Computed values

[Boltzmann equation in r2SCAN+U] nickel dichromate (space group P21/c), temperature: 300: mean relative phonon linewidth at 300 K (BTE, r2SCAN+U) = 3.35 %, relative contribution of phonon coherences to the lattice thermal conductivity at 300 K (BTE, r2SCAN+U) = 27.92 %
[Boltzmann equation in r2SCAN+U] nickel aluminate (space group Imma), temperature: 300: mean relative phonon linewidth at 300 K (BTE, r2SCAN+U) = 0.60 %, relative contribution of phonon coherences to the lattice thermal conductivity at 300 K (BTE, r2SCAN+U) = 1.00 %